Computed values

formula & symmetry & case & theory & result & experiment \\
\hline
Co & P4132 & - & LDA & DOS within ~0.4 eV of EF 1.171 states/eV per atom; spin polarization ratio near the Fermi energy -49.97 %; largest single-site spin moment (m_max) 1.645 Bohr magnetons & Co (phase not stated): ordered moment 1.71 μB (for Co, spin moment, 3d plus 4s, neutron diffraction) \\
TiCo₆Ge₆ & No. 191 & -2% (11-20) biaxial strain & LDA & DOS within ~0.4 eV of EF 0.773 states/eV per atom & - \\